compound, case, method, remark, result
a-InGaZnO4, "Ga atom (bonded to 4 O; 3.85 Å from the defect) at interstitial H (charge -1; as a hydroxyl; nearest metals In at 2.6 Å, Zn at 2.6 Å, Ga at 2.7 Å, Ga at 2.8 Å and In at 3.0 Å)", HSE06 on r2SCAN geometries, "such values missed their lab check; a learned potential made the glass; metals trap two of the electrons, and in HSE06 such forms are almost never as stable as charge +1; includes a lasting rearrangement of the glass", ⁷¹Ga quadrupolar coupling constant C_Q 18.2 MHz
amorphous Ga2O3, "Ga atom (neighbours O at 1.93, 1.94, 2.00 and 2.05 Å; H at 1.65 Å; nearest metal Ga at 2.96 Å; 1.65 Å from the defect) at an O vacancy holding one H (charge +1; as H on metal; the missing O was bonded to 3 Ga; nearest metals Ga at 1.7 Å, Ga at 1.8 Å, Ga at 2.4 Å, Ga at 3.0 Å and Ga at 3.1 Å)", HSE06 on r2SCAN geometries, such values missed their lab check; a learned potential made the glass; includes a lasting rearrangement of the glass, ⁷¹Ga quadrupolar coupling constant C_Q 27.9 MHz; electric-field-gradient (EFG) asymmetry η 0.39
amorphous In-Ga-Zn oxide (In:Ga:Zn = 2:1:3), "Ga atom (bonded to 4 O at 1.84 to 1.86 Å), defect-free, quenched sample 2", LAK on r2SCAN geometries, such values missed their lab check; a learned potential made the glass, ⁷¹Ga quadrupolar coupling constant C_Q -8.2 MHz
amorphous In-Ga-Zn oxide (In:Ga:Zn = 2:3:1), "Ga atom (bonded to 4 O; to 5 O without the defect; 2.44 Å from the defect) at an O vacancy holding one H (charge +1; as H on metal; the missing O was bonded to 1 In and 2 Ga; nearest metals Ga at 2.0 Å, In at 2.0 Å, Ga at 2.4 Å, Ga at 3.5 Å and Zn at 3.5 Å)", HSE06 on r2SCAN geometries, "such values missed their lab check; a learned potential made the glass; the sign means little, as η is near 1", ⁷¹Ga quadrupolar coupling constant C_Q 14.3 MHz
amorphous gallium zinc oxide with an atomic Ga:Zn ratio of 1:1, "Ga atom (bonded to 4 O; 3.11 Å from the defect) at an O vacancy holding one H (charge +1; as H on metal; the missing O was bonded to 2 Ga and 1 Zn; nearest metals Zn at 1.9 Å, Ga at 2.1 Å, Ga at 2.2 Å, Ga at 3.2 Å and Zn at 3.2 Å)", r2SCAN meta-GGA, such values missed their lab check; a learned potential made the glass, ⁷¹Ga quadrupolar coupling constant C_Q 18.0 MHz; electric-field-gradient (EFG) asymmetry η 0.78
a-InGaZnO (In:Ga:Zn = 1:1:2), "Ga atom (bonded to 4 O; 3.76 Å from the defect) at an O vacancy holding one H (charge +1; as H on metal; the missing O was bonded to 1 In, 1 Ga and 2 Zn; nearest metals Zn at 1.9 Å, Zn at 1.9 Å, In at 2.3 Å, Ga at 2.9 Å and Ga at 3.6 Å)", r2SCAN meta-GGA, such values missed their lab check; a learned potential made the glass, ⁷¹Ga quadrupolar coupling constant C_Q -11.9 MHz; electric-field-gradient (EFG) asymmetry η 0.61
a-InGaZnO (In:Ga:Zn = 2:2:1), "Ga atom (bonded to 6 O at 1.87 to 2.05 Å), quenched, defect-free, sample ID 5", HSE06 on r2SCAN geometries, such values missed their lab check; a learned potential made the glass, ⁷¹Ga quadrupolar coupling constant C_Q -18.3 MHz
a-InGaZnO (In:Ga:Zn = 3:1:2), "Ga atom (bonded to 4 O; 3.28 Å from the defect) at interstitial H (charge -1; as H on metal; nearest metals Zn at 1.7 Å, In at 1.9 Å, In at 2.8 Å, Zn at 3.0 Å and Zn at 3.2 Å)", HSE06 on r2SCAN geometries, such values missed their lab check; a learned potential made the glass; usually not the lowest form at this charge; includes a lasting rearrangement of the glass, ⁷¹Ga quadrupolar coupling constant C_Q -7.9 MHz
amorphous In-Ga-Zn oxide (In:Ga:Zn = 2:1:1), "Ga atom (bonded to 5 O; 3.74 Å from the defect) at an O vacancy holding one H (charge -1; as H on metal; the missing O was bonded to 2 Ga and 1 Zn; nearest metals Ga at 1.7 Å, Ga at 1.9 Å, Zn at 2.4 Å, Ga at 2.6 Å and Ga at 3.7 Å)", HSE06 on r2SCAN geometries, "such values missed their lab check; a learned potential made the glass; the structure isn't a minimum in HSE06; metals trap two of the electrons, and in HSE06 such forms are almost never as stable as charge +1", ⁷¹Ga quadrupolar coupling constant C_Q 6.5 MHz
amorphous gallium zinc oxide with an atomic Ga:Zn ratio of 5:1, "Ga atom (bonded to 4 O; 3.94 Å from the defect) at an O vacancy holding one H (charge -1; as H on metal; the missing O was bonded to 3 Ga; nearest metals Ga at 1.5 Å, Ga at 1.7 Å, Ga at 1.9 Å, Ga at 3.3 Å and Ga at 3.5 Å)", r2SCAN meta-GGA, "such values missed their lab check; a learned potential made the glass; metals trap two of the electrons, and in HSE06 such forms are almost never as stable as charge +1", ⁷¹Ga quadrupolar coupling constant C_Q -17.4 MHz; electric-field-gradient (EFG) asymmetry η 0.62
a-InGaZnO (In:Ga:Zn = 1:4:1), "Ga atom (neighbours O at 1.90, 1.90 and 1.91 Å; H at 1.56 Å; nearest metal Ga at 2.92 Å; 1.56 Å from the defect) at an O vacancy holding one H (charge -1; as H on metal; the missing O was bonded to 1 In and 2 Ga; nearest metals Ga at 1.4 Å, In at 1.9 Å, Ga at 2.1 Å, In at 3.4 Å and Ga at 3.5 Å)", LAK on r2SCAN geometries, "such values missed their lab check; a learned potential made the glass; metals trap two of the electrons, and in HSE06 such forms are almost never as stable as charge +1", ⁷¹Ga quadrupolar coupling constant C_Q 38.9 MHz; electric-field-gradient (EFG) asymmetry η 0.56
amorphous indium gallium oxide with an atomic In:Ga ratio of 2:1, "Ga atom (bonded to 4 O at 1.83 to 1.92 Å), quenched, defect-free, sample ID 1", LAK on r2SCAN geometries, such values missed their lab check; a learned potential made the glass, ⁷¹Ga quadrupolar coupling constant C_Q 15.3 MHz